{"compound": "AlCoLi2O4", "space_group": "P2/m, monoclinic", "method": "HSE06", "volume [Å³ per atom]": 7.9}